α-cristobalite SiO2(101) with 4.9 single silanols per nm², band of the Hf-N stretch of N bonded to two C and Hf (mixed with the torsion of CH3 bonded to C; one mode per cell) at the reacting site after the step O-H* + Hf(NEt2)4 → O-Hf(NEt2)3* + HNEt2, 1.6 nm² cell by r2SCAN+rVV10 (remark: the product may have lower forms; less sure, as it couples to atoms that were held) => fraction of the band's vibrational character from the assigned motion 52 %